compound  space group  method  E_form [eV/atom]  lab value
Rb4PdO4  C2/m  r²SCAN  -1.10  -
Hf9W4Ni  P6_3/mmc  r²SCAN  -0.15  -
TaFeRhIr  I-4m2  r²SCAN  -0.49  -
CaAg5Sn2  Immm  r²SCAN  -0.11  -
C14H14MnN10  P-1  r2SCAN+rVV10  0.06  -
TlHg2InBr8  P-1  r2SCAN+rVV10  -0.73  -
SrCu2GeSe4  Ama2  r²SCAN  -0.81  -
Pd8Pt2Bi  C2/m  r²SCAN  -0.11  -
BaCaSiO4  P2_1/m  r²SCAN  -3.25  -
Rb2(C6HO4Cl2)2(C6H2O4Cl2)·6H2O  P-1  r2SCAN+rVV10  -0.78  -
Pd4GeSi  Pnma  r²SCAN  -0.62  -
Sc6RhPd5  Cmmm  r²SCAN  -0.93  -
BN2S2OF7  P2_1/m  r2SCAN+rVV10  -1.55  -
BaPdP2O7  Pnma  r²SCAN  -2.37  -
MnSbS2  R-3m  r²SCAN  -0.54  -
C6H14N8O4  P2_1/c  r2SCAN+rVV10  -0.36  -
ScCuZn  Amm2  r²SCAN  -0.33  -
GdMnO3  Pnma  r2SCAN+U  -2.98  -
Ca2Pt4CuGa3  P-4m2  r²SCAN  -0.87  -
Eu2NH  R-3m  r²SCAN  -0.94  -
Sc11Pt4In9  Cmmm  r²SCAN  -0.87  -
PbUZrO6  P-31c  r²SCAN  -2.95  -
Ti2O3  C2/m  r2SCAN+U  -3.14  Ti2O3 (R-3c): formation enthalpy -1520 kJ/mol (298 K)
TaV2B4  Immm  r²SCAN  -0.85  -
PrTl  Pm-3m  r²SCAN  -0.51  -
La3Au4Si4  Immm  r²SCAN  -0.74  -
Sr4Pd2Al3  C2/m  r²SCAN  -0.46  -
SrMg2SnGe  I4mm  r²SCAN  -0.51  -
SrAl2Te2Se2  Cccm  r2SCAN+rVV10  -1.21  -
TmCrCl6  C2  r2SCAN+U+rVV10  -2.00  -
Ca2Rh5B2Bi  P4/mbm  r²SCAN  -0.56  -
SrFeSi4O10  P4/ncc  r2SCAN+U  -2.99  -